HfAl8C7 (space group R-3m); r2SCAN; ΔH_f: -0.32 eV atom⁻¹
K2FeTiO4 (space group Pca21); r²SCAN+U; ΔH_f: -2.33 eV atom⁻¹
Mg3W2N6 (space group C2/m); r2SCAN; ΔH_f: -0.76 eV atom⁻¹
Mg23GeN16 (space group P1); r²SCANh; ΔH_f: -0.83 eV atom⁻¹